DFT results

In₃CdIr₂Sr₄ in Cm
functional: MACE-MPA-0 (machine-learned potential)
bulk modulus: 36 GPa